Calculated properties

Compound & System & Theory & Rise of the H (at 2.14 fs) [Å] & Rise of the H (at 4.97 fs) [Å] & Rise of the H (at 9.25 fs) [Å] & Rise of the H (at 15.4 fs) [Å] \\
\hline
clean Si(100)-p(2×2) (buckled dimers) + 3.4 HF/nm² & recoil ejection of H from the surface, kick along the outward normal to the H atom, which has 1 H-Si bond to the surface and lies 0.08 Å below the highest atom, 1.18 nm² cell at 0 K, one trajectory after a recoil of 3.698 eV & r2SCAN molecular dynamics & 0.53 & 1.05 & 1.56 & 2.05 \\